First-principles data

| Compound | System | Method | Remark | Result |
|---|---|---|---|---|
| hydroxylated monoclinic HfO2(-111), with 2.3 terminal OH and 2.3 bridging OH per nm² | band of the symmetric Mo-O stretch of O bonded to Hf and Mo (one mode per cell) at the reacting site after the step O-H* + MoO2Cl2 → O-MoO2Cl* + HCl, 1.3 nm² cell | rev-vdW-DF2 | such values missed their lab check in r2SCAN+rVV10; the product may have lower forms | band position (harmonic approximation) 851 1/cm |
| hydroxylated α-Al2O3(0001) (15.3 bridging OH/nm²) | band of the bend of OH bonded to two Al (mixed with the bend of OH bonded to two Al and Hf; the highest in wavenumber of 3 such; one mode per cell) at the reacting site before the step O-H* + (O)2HfCl2* → (O)3HfCl* + HCl (earlier: HfCl4 binds at O-H and loses Cl as HCl, then the grafted group loses Cl as HCl to another O-H), simulation cell of 1.4 nm² | rev-vdW-DF2 | such values missed their lab check in r2SCAN+rVV10 | band position (harmonic approximation) 1033 1/cm |
| amorphous InGaZnO4 with 6.9 OH/nm² | band of the bend of OH bonded to two Zn (one mode per cell) at the reacting site before the step O-H* + WF6 → O-WF5* + HF, simulation cell of 1.2 nm² | DFT (PBEsol) | such values missed their lab check in r2SCAN+rVV10; one small patch, and a learned potential made the glass | band position (harmonic approximation) 762 1/cm |
| α-cristobalite SiO2(101) surface with 4.9 single silanol groups per nm² | band of the wag of CH2 bonded to C and Si (mixed with the rock of CH3 bonded to C; one mode per cell) at the reacting site after the step O-H* + Si(nPr)Cl3 → O-Si(nPr)Cl2* + HCl, simulation cell of 1.6 nm² | DFT (PBEsol) | such values missed their lab check in r2SCAN+rVV10; the product may have lower forms | band position (harmonic approximation) 1169 1/cm |
| hydroxylated (111) surface of bixbyite In2O3 with a bridging OH density of 3.4 nm⁻² | band of the In-O stretch of O bonded to In and Mo (mixed with the Mo-Cl stretch of Cl bonded to Mo; one mode per cell) at the reacting site after the step O-H* + MoO2Cl2 → O-MoO2Cl* + HCl, simulation cell of 1.8 nm² | DFT (PBEsol) | such values missed their lab check in r2SCAN+rVV10; noisy force constants; the product may have lower forms | band position (harmonic approximation) 332 1/cm |
| cubic Y2O3 | V_{Y}-N_{O} pair, charge +4, C1 symmetry, local vibrational mode: the 2nd highest of 6 | PBEsol at r2SCAN's lattice | its lab check passed, but had no case like this | harmonic wavenumber ν̃ 1339 1/cm |
| Si(111), with one H on each top Si atom | band of the skeletal bend at Mo bonded to Cl, two O and Si (mixed with the motion of the slab's own bonds; one mode per cell) at the reacting site after the step Si-H* + MoO2Cl2 → Si-MoO2Cl* + HCl, 1.2 nm² cell | DFT (PBEsol) | the product may have lower forms; less sure, as it couples to atoms that were held | band position (harmonic approximation) 313 1/cm |
| bare Mo(110) | band of the antisymmetric C-H stretch of CH3 bonded to C (4 modes per cell) at the reacting site after the step Ru(dmbd)(CO)3 → Ru(dmbd)(CO)2* + CO* (dmbd = 2,3-dimethylbutadiene), 1.1 nm² cell | DFT (PBEsol) | such values missed their lab check in r2SCAN+rVV10; the product may have lower forms | mean harmonic wavenumber weighted by IR intensity 2990 1/cm |